Q: What does DFT (PBEsol) give for LiSnBr₃ (P2₁/m, no. 11)?
A: The volume is 31.0 Å³ per atom.